First-principles data

crystal, symmetry, system, method, remark, isotropic HFC of ⁸⁷Sr [MHz], axial hyperfine constant b(⁸⁷Sr) (with A∥ = a + 2b) [MHz]
monoclinic HfO₂, "P2₁/c, no. 14", "nearest-neighbor Si_Hf–Sr_Hf pair, charge -1, spin 1/2, about C1 symmetry, nucleus: Sr with 7 O at 2.27 to 2.61 Å, part of the defect, 4.41 Å from the atom with the most spin", hybrid DFT (HSE06), this charge is never the stable one; the isotropic part lacks core polarization, -4.89, -1.29